Crystal & Space group & Case & Functional & Result \\
\hline
Li$_{10}$SiP$_2$Se$_{12}$ & P4$_2$mc & uniaxially strained by -0.5% along [100] & PBEsol & V/N 21.6 Å³ per atom \\
InGaAl3P5 & R3m & - & PBEsol0 & calculated band-gap energy 2.42 eV \\